According to HSE06-D3(BJ)//r2SCAN+rVV10, the reaction O-H* + MoCl5 → O-MoCl4* + HCl at a full inhibitor layer of butanethiol (bound by BuSH + OH* → C4H9S* + H2O; 2.7 per nm²) on amorphous TiO2 surface with an OH density of 4.1 nm⁻² (1.46 nm² supercell) (remark: not checked against measurements; a lower path may exist; an unconfirmed saddle; one patch of a glass that a learned potential made) has an energy of the transition state with respect to the separated reactants of 0.00 eV, an activation barrier from the adsorbed state of 1.84 eV and a ΔE‡ shift of the TS level by the inhibitor (inhibited − uninhibited, best site on each) of 1.12 eV. At the rev-vdW-DF2 level, interstitial C inside the layer in free-standing monolayer 2H-MoS2 (remark: the same atoms are lower as another defect; such values missed their lab check) shows a double donor level (1+/2+) above Ev of 0.36 eV, a double donor level (1+/2+) below Ec of 1.37 eV, an ε(+2/+1) − E_vac of -5.80 eV, a donor level (0/1+) above Ev of -0.14 eV, a donor level (0/1+) below Ec of 1.87 eV and an ε(+1/0) − E_vac of -6.30 eV. According to LAK on r2SCAN geometries, an O atom (bonded to 1 In, 1 Ga and 2 Zn; 2.18 Å from the defect) at interstitial H (charge -1; as a hydroxyl; nearest metals Zn at 2.4 Å, Zn at 2.5 Å, Zn at 2.8 Å, In at 2.9 Å and Ga at 2.9 Å) in amorphous oxide with a metal composition of In:Ga:Zn = 1:3:2 (remark: such values missed their lab check; a learned potential made the glass; metals trap two of the electrons, and in HSE06 such forms are almost never as stable as charge +1) has a C_Q (e²qQ/h) of ¹⁷O of 4.57 MHz. According to ωB97X-D3(BJ), gaseous MnMe(CO)3⁻ (doublet, anion of: tricarbonyl(methyl)manganese) has a Hirshfeld atomic charge of Mn of 0.00 e, a Hirshfeld charge on the CH₃ ligand of -0.33 e, a min. signed Hirshfeld charge on one CO ligand of -0.24 e, a most positive carbonyl ligand charge (Hirshfeld) of -0.22 e, a Hirshfeld atomic spin population of manganese of 0.90 and a Hirshfeld spin population on the methyl ligand of 0.04. At the r²SCAN level, a N3≡Ga• dangling bond near the SiO2/Al0.25Ga0.75N polar-face interfaces (0.6 Å into the Al0.25Ga0.75N from interface 1, the metal face, (0001), of Al0.25Ga0.75N against SiO2, total charge 0, reaction: Ga• + H2O → Ga-OH + H) (remark: one path at one site in one model; the released atom ends up bonded, not free; may include a change elsewhere in the stack; the reactants have a lower arrangement; not checked against measurements) shows an EIS relative to neutral DB + H2O(g) of -1.50 eV. At the transition-state theory on optB88-vdW//r2SCAN+rVV10 level, tetrakis(dimethylamido)molybdenum adsorbed on a full inhibitor layer of butanethiol (bound by BuSH → C4H9* + S* + ½ H2; 2.7 per nm²), less one molecule per cell, on bare (110) face of tungsten (1.48 nm² surface unit cell, gas-phase pressure of 10 Pa) (remark: not checked against measurements; it binds more strongly between the inhibitors; its electronic state is in doubt; rates may be too high at low temperature; with estimated vibrations) shows a log10 of the equilibrium fractional coverage by the intact molecule at 250 °C, ignoring reactions of -2.2. According to r2SCAN ΔSCF on r2SCAN+rVV10 geometries, a C atom (bonded to 3 H and C) of intact adsorbed BuNH2 on hydroxylated monoclinic HfO2(-111), with 2.3 terminal OH and 2.3 bridging OH per nm² (coverage 0.76 per nm²) (remark: not checked against measurements) has a core-level C 1s binding-energy shift (relative to C bonded to 3 H and C in gaseous BuNH2) of -0.42 eV, an initial-state part of the C 1s shift (relative to C bonded to 3 H and C in gaseous BuNH2) of 0.58 eV and a final-state (screening) part of the C 1s shift (relative to C bonded to 3 H and C in gaseous BuNH2) of -1.00 eV. At the r²SCAN level, P_i diffusion in cubic scandium trialuminide in Pm-3m (highest saddle point along the three-dimensional migration path, P adjacent to 3 Al and 2 Sc) shows a lower vibrational energy ħω of P perpendicular to the migration path (host atoms fixed) of 39 meV and a higher P vibrational frequency ħω normal to the jump path in a rigid host lattice of 60 meV.